DFT results

orthorhombic Cr2B (dichromium boride) in Fddd, (010) surface, 3.6 Å film by PET-OMat-S (machine-learned potential) -> specific surface energy 3.4 J/m2